Calculated properties

Compound	Case	Method	Remark	d_C–N of the adsorbed species [Å]	d_N–Si of the adsorbed species [Å]	Longest intra-adsorbate Si-H bond length [Å]
SiH3N(CH3)2 adsorbate on Si-terminated TaSi2(10-12) bearing 7.9 Br atoms nm⁻²	simulation cell of 1.53 nm² in the surface plane	rev-vdW-DF2	the surface itself rearranges; an adsorbed state may be short-lived; it may split as it lands; the layer has a lower arrangement that the search missed; may include a further rebuilding of the surface	1.46	1.74	1.50